Computed values

Compound	Space group	Case	Functional	Calculated E$_{g}$ [eV]
Zr8GaCo3	P422	-	TM	0.00
Ni$_{2}$InSn$_{2}$ (100)	Pmmn, No. 59	8.8 Å slab	rev-vdW-DF2	0.00
YLuZn$_{2}$P$_{2}$O$_{2}$	P2/m, No. 10	-	HSE	1.85
YMnC$_{2}$ (11-20)	P6$_{3}$/mmc, No. 194	5.0 Å slab	HISS	0.00